{"formula": "Cs2SnBr3ClI2", "sg": "Fmm2", "xc": "rSCAN", "me* [m_e]": 0.43}
{"formula": "CdI2", "sg": "P-3m1", "case": "two-dimensional crystal, 1-layer-thick film", "xc": "mBEEF", "me* [m_e]": 0.51}
{"formula": "WSSe", "sg": "Pmma", "case": "two-dimensional crystal, 1-layer-thick film", "xc": "r²SCAN+D3(BJ)", "me* [m_e]": 0.35}
{"formula": "AlZnAsSe", "sg": "R3m", "xc": "TASK", "me* [m_e]": 0.19}
{"formula": "K4Mg4As2BiSb", "sg": "I4mm", "xc": "PBEsol", "me* [m_e]": 0.12}
{"formula": "Au2BrI", "sg": "P4_2cm", "case": "two-dimensional crystal, 1-layer-thick film", "xc": "r²SCAN+D3(BJ)", "me* [m_e]": 1.34}
{"formula": "InS", "sg": "R-3m", "case": "two-dimensional crystal, number of layers: 4", "xc": "LDA", "me* [m_e]": 0.18}
{"formula": "HgAl2Ga2Sb4Te", "sg": "Pm", "xc": "r2SCAN", "me* [m_e]": 0.13}
{"formula": "Cd2RaP2", "sg": "P-3m1", "xc": "BEEF-vdW", "me* [m_e]": 0.08}
{"formula": "Cs2HfCl5I", "sg": "I4mm", "xc": "TPSS", "remark": "doubtful", "me* [m_e]": 1.93}
{"formula": "TlNO2", "sg": "P3_121", "xc": "PBEsol", "me* [m_e]": 0.99}
{"formula": "Zn8N4HF3", "sg": "C222", "xc": "r2SCAN", "me* [m_e]": 0.33}
{"formula": "Ga5SbAs2Se3", "sg": "Pmm2", "xc": "mTASK", "me* [m_e]": 0.13}
{"formula": "SrRa2Po3", "sg": "P-3m1", "xc": "HSE06", "me* [m_e]": 0.35}
{"formula": "AlGaIn2Te4", "sg": "I-42m", "xc": "HISS", "me* [m_e]": 0.47}
{"formula": "CuYCaTe3", "sg": "P2_1/m", "xc": "r²SCAN+rVV10+SOC", "me* [m_e]": 0.37}
{"formula": "CrAgP2S6", "sg": "P2/c", "case": "two-dimensional crystal, number of layers: 2", "xc": "HSE03", "remark": "not the ground state", "me* [m_e]": 1.01}
{"formula": "InSnCrF6", "sg": "P3", "xc": "r²SCAN+rVV10", "remark": "doubtful", "me* [m_e]": 1.24}
{"formula": "TiIn2F6", "sg": "C2/m", "xc": "r2SCAN", "remark": "doubtful: it relaxed to a cell whose proportions differ from the given one's by over 8%", "me* [m_e]": 2.04}
{"formula": "Ta2S5", "sg": "C2/c", "xc": "r2SCAN", "me* [m_e]": 0.29}
{"formula": "PtPdF8", "sg": "Imm2", "xc": "PBEsol", "me* [m_e]": 3.29}
{"formula": "PbMg2S3", "sg": "P-3m1", "xc": "r2SCAN", "me* [m_e]": 0.42}
{"formula": "Al8P5Bi2As", "sg": "Pm", "xc": "HLE17", "remark": "doubtful", "me* [m_e]": 0.30}
{"formula": "ZrSe2", "sg": "R-3m", "case": "two-dimensional crystal, number of layers: 3", "xc": "r²SCAN+D3(BJ)", "remark": "doubtful", "me* [m_e]": 0.39}
{"formula": "AuN2Se", "sg": "P-1", "xc": "r²SCAN+rVV10", "remark": "doubtful", "me* [m_e]": 0.86}
{"formula": "Zr3Y4O12", "sg": "P-1", "xc": "r²SCAN-L", "me* [m_e]": 1.66}
{"formula": "Li2ReBr6", "sg": "P-31m", "xc": "LDA", "remark": "not the ground state; doubtful", "me* [m_e]": 1.79}
{"formula": "Cs4SnPb3Br12", "sg": "I4/m", "xc": "LDA", "me* [m_e]": 0.20}
{"formula": "AuCs2As", "sg": "Cmcm", "xc": "r2SCAN", "me* [m_e]": 0.42}
{"formula": "BiSb3TeS5", "sg": "Pm", "xc": "PBEsol", "me* [m_e]": 0.25}
{"formula": "MgBa2F6", "sg": "I4/mmm", "xc": "r2SCAN", "me* [m_e]": 0.66}
{"formula": "Sr3Na3P2Sb", "sg": "P-62m", "xc": "PBEsol", "me* [m_e]": 0.18}